Compound, Symmetry, System, Method, Remark, Calculated band gap E_g [eV]
SrAgBiSe3, P21/m, "(010) surface, 8.4 Å film", DFT (LDA), -, 1.2
ordered Mg0.25Cd0.5Hg0.25Te, -, "(11-20)-oriented film, about 9 Å thick, with Se for the outermost Te", DFT-PBEsol, -, 1.1
BaPtTeO6, P312, "(11-20) surface, 10.5 Å film", HISS, "doubtful: the cells may differ in a second way, such as a distortion that only some of them made, so their differences needn't come from the stated change", 3.3
AuCu2Zn(110), #25, 4.3 Å film, HSE12s, -, 0.0
YZn3, #62, -, DFT (LDA), -, 0.0
IrCu, #70, -, DFT-HSE06, -, 0.0
BaLaFeO4(100), #107, 7.5 Å film, DFT-r2SCAN, -, 0.4
Ti3Ru(010), #71, 6.7 Å film, r2SCAN+rVV10, -, 0.0